Q: What does r²SCAN give for intermetallic TiFeAl (Pnma, #62)?
A: The volume is 14.2 Å³/atom.